Q: What does r2SCAN+rVV10 give for C7H7Cl2CuN7 (P-1, No. 2)?
A: The magnetic polarization J is 0.041 T.

Q: What does r2SCAN+rVV10 give for RbPuSnTe3 (P21/m)?
A: The magnetic polarization J is 0.25 T.